In6AlAs7 (space group I-4m2) | PET-MAD-S 1.6 (machine-learned potential) | frequency of the lowest Γ-point optical mode (negative values denote imaginary frequencies): 35.74 cm^-1 | average lattice thermal conductivity at 300 K: 14.94 W m-1 K-1 | κ_L perpendicular to c at 300 K: 17.18 W m-1 K-1 | orientation-averaged phonon thermal conductivity at 300 K for isotopically pure material: 14.96 W m-1 K-1